{"formula": "CuAl2", "sg": "I4/mcm", "case": "randomly placed Pt atoms on Cu sites, 11.9 per 100 lattice sites, or 36% of the Cu sites", "xc": "r2SCAN on PBEsol geometries", "approx. Cu share of PDOS(EF) [%]": 32, "approx. Al share of PDOS(EF) [%]": 41, "approx. Pt share of PDOS(EF) [%]": 27}
{"formula": "Cl transfer from Al(N(CH3)2)Cl* to the Al-terminated D023-ZrAl3(110) surface, forming Al(N(CH3)2)* + Cl*", "xc": "harmonic transition-state theory on rev-vdW-DF2", "remark": "this method missed its lab check on barriers", "log₁₀ of the forward rate constant kf (s⁻¹) at 200 °C": 6.4, "log₁₀ of the forward rate constant kf (s⁻¹) at 300 °C": 7.5, "log₁₀ of the forward rate constant kf (s⁻¹) at 400 °C": 8.3, "log10 of the reverse reaction rate per site in s⁻¹ at unit coverages and 300 °C": 11.4}
{"formula": "OH-terminated amorphous SiO2 (4.1 OH nm⁻²)", "case": "band of the bend of OH bonded to Si (mixed with the motion of the slab's own bonds; Si-O stretch of OH bonded to Si; one mode per cell) at the reacting site before the step O-H* + SiMe3(OEt) → O-SiMe3* + EtOH, in-plane cell area of 1.5 nm²", "xc": "r2SCAN+rVV10", "remark": "such values missed their lab check in r2SCAN+rVV10; one small patch, and a learned potential made the glass; less sure, as it couples to atoms that were held", "harmonic wavenumber [cm-1]": 868}
{"formula": "a-In–Ga–Zn–O with cation ratio In:Ga:Zn = 4:2:3", "case": "O atom (bonded to 2 In, 1 Ga and 1 Zn; 3.02 Å from the defect) at an O vacancy holding one H (charge -1; as H on metal; the missing O was bonded to 1 In, 1 Ga and 1 Zn; nearest metals Ga at 1.8 Å, Zn at 2.5 Å, In at 2.6 Å, Zn at 3.0 Å and In at 3.5 Å)", "xc": "HSE06 on r2SCAN geometries", "remark": "such values missed their lab check; a learned potential made the glass; it may ionize in a larger cell; metals trap two of the electrons, and in HSE06 such forms are almost never as stable as charge +1", "oxygen-17 quadrupolar coupling C_Q [MHz]": 2.97}
{"formula": "SiH2CH3 adsorbed on Si-terminated CoSi2(111) precovered with 3.4 ethylcyclopentadienyl (EtCp) per nm²", "case": "in-plane cell area 1.49 nm²", "xc": "rev-vdW-DF2", "remark": "the layer has a lower arrangement that the search missed", "Bader charge on the adsorbate (net) [e]": -0.19, "adsorption-induced work function change [eV]": 0.02, "highest unscaled harmonic adsorbate frequency ω_max [cm-1]": 3045}
{"formula": "indium zinc oxide (amorphous, 2 In per 1 Zn)", "case": "Zn atom (neighbours O at 1.92, 1.94 and 2.02 Å; H at 1.62 Å; nearest metal Zn at 2.61 Å; 1.62 Å from the defect) at interstitial H (charge -1; as H on metal; nearest metals Zn at 1.6 Å, Zn at 1.7 Å, In at 2.9 Å, In at 3.3 Å and Zn at 3.6 Å)", "xc": "r2SCAN meta-GGA", "remark": "not checked against measurements; a learned potential made the glass; usually not the lowest form at this charge; includes a lasting rearrangement of the glass; without the cell's charged background, about 0.2 eV higher per unit of positive charge; with the core hole its sign may differ", "initial-state ΔBE(Zn 1s) vs. the Zn mean in the defect-free film [eV]": 0.68, "initial-state contribution to the Zn 1s binding energy shift, referenced to the same atom with no defect present [eV]": 0.57}
{"formula": "oxygen interstitial in a-Ga2O3", "case": "where at net charge 0 the defect is a peroxide dumbbell, its two O ends bound to Ga at 1.95/1.97 Å and 1.91/2.03 Å respectively", "xc": "HSE06 hybrid DFT", "remark": "a learned potential made the glass; not checked against measurements, and a related check on crystals missed; a single hole may be bound too weakly; one site in one model; includes a lasting rearrangement of the glass", "(2-/-) thermodynamic transition level below the conduction band edge [eV]": 2.04, "(2-/-) thermodynamic transition level above the valence band edge [eV]": 1.54}
{"formula": "amorphous Ga-Zn oxide (Ga:Zn = 5:1)", "case": "O atom (bonded to 3 Ga; 3.95 Å from the defect) at interstitial H (charge +1; as a hydroxyl; nearest metals Ga at 2.4 Å, Zn at 2.5 Å, Ga at 3.0 Å, Ga at 3.1 Å and Ga at 3.2 Å)", "xc": "LAK on r2SCAN geometries", "remark": "such values missed their lab check; a learned potential made the glass", "oxygen-17 quadrupolar coupling C_Q [MHz]": 4.99}
{"formula": "the reaction SiH2Cl2* → SiH2Cl* + Cl* on Si-terminated C54-TiSi2(111) precovered with 15.4 F per nm²", "case": "1.36 nm² cell", "xc": "harmonic transition-state theory on optB88-vdW//rev-vdW-DF2", "remark": "the same calculation in rev-vdW-DF2 missed its lab check on clean surfaces' barriers; the layer has a lower arrangement that the search missed; the surface itself rearranges; counts from the reactant's rearranged layer; may include a further rebuilding of the surface", "decadic logarithm of the reactive sticking coefficient at 300 °C in the absence of blocking by the layer": -15.0}
{"formula": "beta-Si3N4", "sg": "P63/m", "case": "Hf(Si)–C(Si), overall spin moment 0 μB when the defect charge is -2, 1 μB when it is -3", "xc": "HSE06 hybrid DFT", "remark": "it has rearranged away from the named sites; such values missed their lab check", "emission FWHM at 0 K for hole capture in charge state -3 [eV]": 0.62}
{"formula": "Pt(cyclo[CH2CH2CHCHCH2CHCHCH])(CH3)2 surface species on (111)-oriented platinum", "xc": "optB88-vdW//rev-vdW-DF2", "remark": "the same calculation in rev-vdW-DF2 missed its lab check; an adsorbate's ring lies on the surface, and has nearly left its metal", "formation energy with Pt(s), CH4(g) and H2(g) as reference states [eV]": 7.73}
{"formula": "a-In–Ga–Zn–O with cation ratio In:Ga:Zn = 1:2:1", "case": "O atom (bonded to 1 In, 1 Ga and 1 Zn; 2.92 Å from the defect) at an O vacancy holding one H (charge +1; as H on metal; the missing O was bonded to 1 In and 2 Ga; nearest metals Ga at 1.8 Å, In at 2.3 Å, Zn at 2.8 Å, Zn at 2.8 Å and Zn at 3.1 Å)", "xc": "LAK on r2SCAN geometries", "remark": "such values missed their lab check; a learned potential made the glass", "oxygen-17 quadrupolar coupling C_Q [MHz]": 3.56}